Computed values

With optB88-vdW//rev-vdW-DF2, we obtain for TiBr4* + AlCl3* → AlBrCl3* + TiBr3* on Al3Ti(110) (Al termination) (remark: this method puts whole depositions too far uphill; the program warned about an electronic state) a surface reaction energy ΔE, each adsorbate in its own cell of 0.82 eV.
Calculations on the reaction Ru(tmm)(CO)3 → Ru(tmm)(CO)2* + CO (Ru(tmm)(CO)3 = tricarbonyl(trimethylenemethane)ruthenium) at a full inhibitor layer of trimethoxy(phenyl)silane (bound by SiPh(OMe)3 + H* → SiC8H11O2* + CH4O; 2.1 per nm²), less one molecule per cell, on non-crystalline SiO2 with 4.1 surface OH groups per square nanometer (slab cell with a surface area of 1.45 nm²) with HSE06-D3(BJ)//r2SCAN+rVV10 (remark: not checked against measurements; one patch of a glass that a learned potential made; the reference layer relaxed to a lower form; the slab has a lower form) yield an E(adsorbed products) − E(separated reactants) of 0.55 eV and a ΔE_r for non-interacting reactants going to non-interacting products of 0.68 eV.
With rev-vdW-DF2, we obtain for ring cleavage of surface-bound cyclo[C(C)CCHCHCH] to give the open-chain species CCHCHCHCC* on Ru(0001) (remark: not checked against measurements) a surface reaction energy ΔE, each adsorbate in its own cell of -0.43 eV.
Calculations on the reaction MoCp(CO)3* → Mo(CO)3* + (Cp)* on Mo(110) with optB88-vdW//rev-vdW-DF2 (remark: this method puts whole depositions too far uphill) yield a surface reaction energy ΔE, each adsorbate in its own cell of 0.48 eV.
With HSE06-D3(BJ)//r2SCAN+rVV10, we obtain for the reaction O-H* + RuCp2 → O-Ru(C5H5)* + CpH (RuCp2 = bis(cyclopentadienyl)ruthenium) on (0001) surface of wurtzite CoO bearing 5.7 bridging OH groups per square nanometre, representing cobalt native oxide (slab cell with a surface area of 1.40 nm²) (remark: not checked against measurements) an E(adsorbed products) − E(separated reactants) of 0.96 eV, a ΔE_r for non-interacting reactants going to non-interacting products of 1.71 eV, a net reaction energy with reactants and products at infinite separation and the surface annealed of 1.67 eV and a desorption energy E_des of the gas-phase product of 0.75 eV.
Calculations on the reaction HfCl4 → HfCl3* + Cl* at a full inhibitor layer of 2,2,6,6-tetramethyl-3,5-heptanedione (enol) (bound by Hthd + OH* → C11H19O2* + H2O; 1.7 per nm²) on non-crystalline HfO2 with 6.7 surface OH groups per square nanometer (slab cell with a surface area of 1.19 nm²) with HSE06-D3(BJ)//r2SCAN+rVV10 (remark: not checked against measurements; in the adsorbed product the ligand only bridges to the surface; one patch of a glass that a learned potential made) yield an E(adsorbed products) − E(separated reactants) of -1.03 eV.
With rev-vdW-DF2, we obtain for the elementary step MoO(NH)Cl* → MoOCl* + NH* on the Mo/N termination of β-Mo2N(001) (remark: this method puts whole depositions too far uphill) a surface reaction energy ΔE, each adsorbate in its own cell of -0.47 eV.
With r2SCAN+rVV10//rev-vdW-DF2, we obtain for the decomposition of adsorbed TaH2 to adsorbed TaH and adsorbed H on the nitrogen-terminated (10-11) face of ε-TaN (remark: this method puts whole depositions too far uphill) a surface reaction energy ΔE, each adsorbate in its own cell of 0.08 eV.
With r2SCAN+rVV10//rev-vdW-DF2, we obtain for the reaction CH2C* + O* → CHC* + OH* on Rh(111) (remark: not checked against measurements; the slab's lower magnetic state isn't used) a surface reaction energy ΔE, each adsorbate in its own cell of 0.53 eV.
Calculations on the reaction pyrrole → C4H4N* + H* (by C-H scission, on the surface's metal atoms) on bare (100) face of TiN (slab cell with a surface area of 1.16 nm²) with r2SCAN+rVV10 (remark: not checked against measurements) yield an E(adsorbed products) − E(separated reactants) of -0.11 eV.
With rev-vdW-DF2//r2SCAN+rVV10, we obtain for the reaction [C4H7O]* + Mo(PhEt)2 → [C4H7O]Mo(PhEt)* + PhEt (Mo(PhEt)2 = bis(ethylbenzene)molybdenum) at a full inhibitor layer of butanal (bound by butanal → C4H7O* + ½ H2; 4.0 per nm²) on clean (110) surface of tungsten (slab cell with a surface area of 1.48 nm²) (remark: not checked against measurements; the separated products may be too high) a ΔE_r for non-interacting reactants going to non-interacting products of 1.55 eV.
Calculations on the reaction CH2CHCH* → CH2CHC* + H* on Co/Si-terminated CoSi(100) with RPBE//rev-vdW-DF2 (remark: not checked against measurements) yield a surface reaction energy ΔE, each adsorbate in its own cell of 0.59 eV.
With rev-vdW-DF2, we obtain for the elementary step Co(CO)* + * → Co* + CO* on CoSi2(110) (Co/Si termination) (remark: this method puts whole depositions too far uphill) a surface reaction energy ΔE, each adsorbate in its own cell of -0.18 eV.
With rev-vdW-DF2, we obtain for the reaction Al(CH3CH(CH2)CH3)(iPr-amd)* → Al(iPr-amd)* + CH3CH(CH2)CH3* on Al/Co-terminated CoAl(110) (iPr-amd: N,N'-diisopropylacetamidinate) (remark: this method puts whole depositions too far uphill) a surface reaction energy ΔE, each adsorbate in its own cell of -0.36 eV.
Calculations on the reaction Ru(EtCp)* + H2 → RuH* + EtCpH on amorphous Al2O3 (7.2 OH per nm²) with Ru(EtCp)2 chemisorbed at a surface O-H site as O-Ru(EtCp)* after loss of one ethylcyclopentadiene molecule (slab cell with a surface area of 1.11 nm²) with r2SCAN+rVV10 (remark: not checked against measurements; one patch of a glass that a learned potential made; the reference surface relaxed to a lower form; the slab has a lower form) yield an E(adsorbed products) − E(separated reactants) of 0.26 eV, a ΔE_r for non-interacting reactants going to non-interacting products of 3.97 eV, a net reaction energy with reactants and products at infinite separation and the surface annealed of 3.34 eV and a desorption energy E_des of the gas-phase product of 3.71 eV.
With HSE06-D3(BJ)//r2SCAN+rVV10, we obtain for the reaction C2H3O2* + H2O → AcOH + OH* at a full inhibitor layer of acetic acid (bound by AcOH + NH2* → C2H3O2* + NH3; 4.3 per nm²) on a-Si3N4 surface bearing 4.3 NH2 groups and 4.3 NH groups per nm² (slab cell with a surface area of 1.16 nm²) (remark: r2SCAN+rVV10 missed its lab check on layers' densities and losses; its edge-sharing tetrahedra may be unusually reactive; one patch of a glass that a learned potential made; the slab has a lower form) an E(adsorbed products) − E(separated reactants) of -0.86 eV, a ΔE_r for non-interacting reactants going to non-interacting products of -0.05 eV and a desorption energy E_des of the gas-phase product of 0.81 eV.